the aqueous oxidation of the Ga-As bond of GaCl2(H2O)-AsH2 (a cluster model of GaAs) by Br2, 3 further explicit waters, etchant at 1 mol/L, multistep oxidation | ωB97M-V/SMD//B3LYP-D4 (remark: this method missed its lab check; includes the metal's uptake of water; the metal may hold too few waters) | Gibbs energy of the intermediate relative to the separated reactants (with the bond whole and no new group other than water on the metal after the oxidant has split, 25 °C) -158.9 kJ/mol
the aqueous cleavage of the Si-Si bond of Si(OH)3-SiH3 (a cluster model of silicon) by HF2⁻, 6 further explicit waters, etchant at 1 mol/L, associative path | LC-ωPBE-D3(BJ)/SMD//B3LYP-D4 (remark: this method missed its lab check) | Gibbs energy of the intermediate relative to the separated reactants (adduct, 25 °C) 34.8 kJ/mol
the aqueous cleavage of the Si-O bond of Si(OH)3-OSiF3 (a cluster model of SiO2) by H3PO4, 3 further explicit waters, etchant at 1 mol/L, associative path | ωB97M-V/C-PCM//B3LYP-D4 (remark: this method missed its lab check) | Gibbs energy of the intermediate relative to the separated reactants (adduct, 25 °C) 20.7 kJ/mol
the aqueous cleavage of the Ge-F bond of Ge(OH)3-F by H3PO4, 3 further explicit waters, etchant at 1 mol/L, associative path | ωB97M-V/SMD//B3LYP-D4 (remark: this method missed its lab check) | Gibbs energy of the intermediate relative to the separated reactants (adduct, 25 °C) -4.9 kJ/mol